DFT results

## (2×1)-reconstructed Si(100) surface with each dimer atom capped by one F, Sn atom (bonded to 4 N) of intact adsorbed Sn(NMe2)4, surface coverage 0.85 nm⁻²
r2SCAN on r2SCAN+rVV10 geometries results
remark: at best metastable, as a reacted form is lower; less sure, as electrons probably drifted into a level that the hole pulls down
Bader charge of Sn (with the core hole, counting its charge): 2.24 e
adsorbate's gain of Bader electrons with the core hole (which overstates the charge transfer): 0.16

## Ge(111) with a single hydrogen atom chemisorbed on each first-layer germanium atom, etch step (*Ge)SiH3 + H2O(g) → *GeH + SiH3(OH)(g) (H2O breaking the last Si-Ge back bond), in-plane cell area of 1.25 nm²
RPBE//r2SCAN+rVV10 results
remark: not checked against measurements
adsorption energy before reaction (negative if bound): 0.16 eV
reaction energy (from the separated reactants to the separated products): -0.44 eV
reaction energy (from the separated reactants to the adsorbed products, before desorption): -0.30 eV
desorption energy of the gaseous product: -0.14 eV

## Bi2 cluster adsorbed on monolayer MoTe2, non-reacted adsorption configuration
rev-vdW-DF2 results
remark: the same calculation in r2SCAN+rVV10 missed its lab check
energy of the heaped or upright form less the flat-lying form: 0.10 eV

## a-SiO2 slab with a surface OH concentration of 4.1 per nm², reaction O-H* + O-GaCl2* → (O)2GaCl* + HCl (later ligand exchange; following O-H* + GaCl3 → O-GaCl2* + HCl; the grafted Ga is bonded to one O and one OH of the surface), simulation cell of area 1.45 nm²
r2SCAN+rVV10 results
remark: one patch of a glass that a learned potential made; other bonds change too
zero-point correction to the reaction energy (to the separated products): -0.14 eV

## m-hafnia, scandium-for-hafnium substitution neighboring a carbon-for-oxygen substitution, defect charge +3, O site with CN = 3, host d(O–Hf) = 2.04–2.14 Å
DFT (r2SCAN) results
Bader charge of O (one atom 3.9 Å from the defect's centre): -1.30 e
Bader charge of O (one atom 4.0 Å from the defect's centre): -1.34 e
Bader charge of Hf (one atom 4.1 Å from the defect's centre): 2.65 e

## non-crystalline Ga2O3, O atom (bonded to 3 Ga; 2.86 Å from the defect) at interstitial H (charge -1; as H on metal; nearest metals Ga at 1.5 Å, Ga at 2.5 Å, Ga at 2.8 Å, Ga at 3.0 Å and Ga at 3.2 Å)
LAK on r2SCAN geometries results
remark: such values missed their lab check; a learned potential made the glass; usually not the lowest form at this charge; includes a lasting rearrangement of the glass
quadrupole coupling C_Q of ¹⁷O: 6.30 MHz

## monoclinic zirconium dioxide [P2_1/c, No. 14], chromium-for-zirconium substitution, charge -1, spin 3/2, about C1 symmetry, nucleus: O with 3 Zr at 2.08 to 2.14 Å, 2.79 Å from the atom with the most spin
r2SCAN on HSE06 geometries results
quadrupole coupling eQVzz/h of ¹⁷O: 1.86 MHz
net spin on the atom (in its Voronoi cell): 0.015 electrons

## O vacancy filled by one H in amorphous In-Ga-Zn oxide, In:Ga:Zn atomic ratio 1:2:1, mean over 4 sites with 1 In + 1 Ga + 1 Zn around the site
hybrid DFT (HSE06) results
remark: a learned potential made the glass; not checked against measurements; leaves out levels buried in the valence band; some of its traps are shallow in r2SCAN, and may ionise in a larger cell
filled Kohn-Sham defect level relative to the conduction band minimum (charge -1): -1.08 eV

## aqueous-phase scission of the silicon–oxygen bond in SiF3-OSiH3 (a molecular model for SiO2) by HF, 4 additional explicit water molecules, 1 M etchant, associative mechanism
r2SCAN-D4/SMD//B3LYP-D4 results
remark: this method missed its lab check
Gibbs energy of the reactant complex relative to the separated reactants (25 °C): 18.2 kJ/mol
Gibbs energy of the first intermediate relative to the separated reactants (adduct, 25 °C): -10.4 kJ/mol
Gibbs energy of the second transition state relative to the separated reactants (Si-O forms, 25 °C): 9.1 kJ/mol
Gibbs energy of the second intermediate relative to the separated reactants (adduct, 25 °C): 0.3 kJ/mol
Gibbs energy of the third intermediate relative to the separated reactants (adduct, 25 °C): -7.0 kJ/mol
Gibbs energy of the fourth transition state relative to the separated reactants (Si-O breaks, 25 °C): 15.1 kJ/mol

## SiMe3Cl adsorbed on AlN(0001), with OH on three in four of the top Al atoms and H2O on the rest, coverage 1.00 per nm², intact
r2SCAN+rVV10 results
remark: not checked against measurements; the slab has an unscreened polarization field; the surface is metastable, as it has a lower form
adsorption energy (negative if bound): -0.46 eV

## bare (111)-oriented iridium surface, ordered monolayer of the thiol C7H8S (R-SH → RS* + ½ H2, R = benzyl), coverage 3.93 molecules nm⁻², 2 per surface cell
rev-vdW-DF2 results
remark: this kind of calculation missed its lab check
monolayer thickness (from the uncoated surface's top atom to the molecules', not counting H): 6.4 Å

## aqueous CH3C(O)OOH oxidation of Si-C in Si(OH)F2-CH3, a cluster model for low-k organosilicate glass, 3 extra explicit H2O, [etchant] = 1 M, multistep oxidation pathway
LC-ωPBE-D3(BJ)/SMD//B3LYP-D4 results
remark: this method missed its lab check
Gibbs energy barrier at 25 °C (largest rise from the reactants or any minimum reached first): 156.6 kJ/mol
log10 of the Eyring rate per bond in s⁻¹ (25 °C, 1 mol/L of etchant): -14.6

## Au(100) slab, initially bare, with S surface coverage of 17.8 atoms per square nanometre, cell area 1.34 nm²
r2SCAN+rVV10 results
remark: a rebuilt layer, which a real surface needn't reach; from a provisional projection
mean S-Au ICOHP (added S bonded to 3 Au): -2.98 eV
mean S-Au bond order ICOBI (added S bonded to 3 Au): 0.47

## product complex of the gas-phase abstraction Ni(tmeda)Cl2 + O → Ni(CH3N(CH2)CH2CH2N(CH3)CH3)Cl2 + OH, triplet; tmeda: tetramethylethylenediamine
ωB97X-D3(BJ) results
remark: spin-contaminated
net spin population on the first reactant's atoms: 1.32

## Ni2Si [Pnma], He migration by the interstitial mechanism
DFT (r2SCAN) results
remark: not checked against measurements; an unconverged hop may be higher
migration barrier for diffusion along [010] (without zero-point energy): 0.39 eV
migration barrier for diffusion along [010] (with zero-point energy): 0.34 eV

## substitutional Mn_Si at the coincidence-site interface of C54-structure TiSi2(001) with TiN(111) terminated by Ti, one solute atom per 1.38 nm², matched at 7:19 surface cells, rotated by 4.2°, TiN strained by -3.1% and -3.6%, with a the shortest axis and c the longest
DFT (PBEsol) results
remark: not checked against measurements; an idealized interface, with no sites tried inside the TiN; may depend strongly on the coverage; the host has moments that may be an artifact; the interface was relaxed in a higher electronic state; the solute relaxes over 1 Å off that site
segregation energy from a substitutional site in bulk TiSi2 (negative if bound) (most stable site): -1.74 eV

## non-crystalline In-Ga oxide of metal composition In:Ga = 1:2, Ga atom (bonded to 4 O; 2.49 Å from the defect) at interstitial H (charge -1; as H on metal; nearest metals In at 1.8 Å, Ga at 2.3 Å, Ga at 2.5 Å, In at 3.0 Å and In at 3.1 Å)
DFT (r2SCAN) results
remark: such values missed their lab check; a learned potential made the glass; usually not the lowest form at this charge
quadrupole coupling C_Q of ⁷¹Ga: 19.7 MHz
field-gradient asymmetry η: 0.88

## cation-codoped polar orthorhombic HfO2 containing Ba (3.12% of cation sites) and Ta (6.25% of cation sites), σ = 0, Hf29Ta2BaO64 SQS (one configuration), homogeneous P reversal through Pbcm, O anions traversing the metal planes
DFT (r2SCAN) results
remark: not checked against measurements
switching barrier: 158.7 meV per formula unit
energy of the reversed state relative to the start, with the dopants left in place: -0.7 meV per formula unit
spontaneous polarization (half the charge switched along c): 69.1 μC/cm²

## reaction Ta((CH3)3CN)(N(CH3)2)(NH2)* → Ta((CH3)3CN)(HN(CH3)2)(NH)* on N-terminated ε-TaN(10-11)
harmonic transition-state theory on rev-vdW-DF2 results
remark: this method missed its lab check on barriers
log10 of the forward rate constant in s⁻¹ (200 °C): -0.9
log10 of the forward rate constant in s⁻¹ (300 °C): 1.5
log10 of the forward rate constant in s⁻¹ (400 °C): 3.2
log10 of the backward rate constant in s⁻¹ (300 °C): 2.2

## an N dangling bond (backed by two Ga and one Al) with added F near the interface of Si3N4 on the polar faces of Al0.25Ga0.75N, 1.0 Å into the Al0.25Ga0.75N from interface 2, the N face, (000-1), of Al0.25Ga0.75N against Si3N4
DFT (r2SCAN) results
remark: one site in one model; a nearby site is lower; a lower state of another sort isn't counted; the site was built around H, so may be tight; a lower structure may be missing; the passivant doesn't stay bonded at the defect; the defect moves or rebonds away from this site; its depth differs with its charge; not checked against measurements
binding energy (positive if bound) relative to interstitial F 6.0 Å into the Al0.25Ga0.75N (Fermi level at the VBM of Al0.25Ga0.75N): 2.78 eV

## Si(OH)3-NHSiH3 + H3O⁺ acid hydrolysis reaction in water (Si–N cleavage, silicon nitride cluster model), 4 additional explicit water molecules, 1 M etchant, associative mechanism
ωB97M-V/SMD//B3LYP-D4 results
remark: this method missed its lab check; ωB97M-V's Si-N barriers are far below those from measured etch rates
gas-phase electronic part of the Gibbs energy barrier at 25 °C: -57.5 kJ/mol
continuum solvation part of the Gibbs energy barrier at 25 °C: 15.5 kJ/mol
zero-point part of the Gibbs energy barrier at 25 °C: 16.5 kJ/mol
thermal enthalpy part of the Gibbs energy barrier at 25 °C: -5.6 kJ/mol
entropic (-TΔS) part of the Gibbs energy barrier at 25 °C: 64.5 kJ/mol

## S substituting for Si at the coincidence interface of tetragonal MoSi2(110) with N-terminated wurtzite AlN(000-1), one solute atom per 0.71 nm², matched at 4:9 surface cells, rotated by 0.1°, AlN strained by -2.8% and -3.1%
DFT (r2SCAN) results
remark: not checked against measurements; an idealized interface, with no sites tried inside the AlN; the conductor would break within itself first; the fracture surfaces are metastable
free-surface segregation energy from a substitutional site in bulk MoSi2 (negative if bound) (solute on the MoSi2 fracture surface): -3.59 eV

## isolated slab with 8 metal-atom layers built from bulk P42/nmc Hf0.5Zr0.5O2 in the (112) orientation, Miller indices referred to a 3.6 × 3.6 × 5.2 Å cell, alternating Hf and Zr planes, 1 O each replaced by 2 Cl per surface per 37 Å² cell
r2SCAN+rVV10 results
remark: not checked against measurements; it may have no barrier to the lower form; only metastable
change from the bulk in the spacing between cation layers 1 and 2 (counted from the face with the higher vacuum level): -11.0 %
change from the bulk in the spacing between cation layers 2 and 3 (counted from the face with the higher vacuum level): 9.0 %
change from the bulk in the spacing between cation layers 3 and 4 (counted from the face with the higher vacuum level): -2.7 %
change from the bulk in the spacing between cation layers 4 and 5 (counted from the face with the higher vacuum level): 3.6 %
change from the bulk in the spacing between cation layers 5 and 6 (counted from the face with the higher vacuum level): -2.5 %
change from the bulk in the spacing between cation layers 6 and 7 (counted from the face with the higher vacuum level): 6.4 %

## cobalt [P6_3/mmc, No. 194], under (11-20)[0001] shear, all other stress components relaxed
RPBE results
true shear stress (at 1.4% shear strain): 1.27 GPa
true shear stress (at 3.5% shear strain): 3.11 GPa
true shear stress (at 7% shear strain): 5.83 GPa
true shear stress (at 10.5% shear strain): 7.78 GPa